Q: What does r2SCAN give for CaSnF6 (space group #225)?
A: The mean atomic volume is 18.7 Å³ per atom.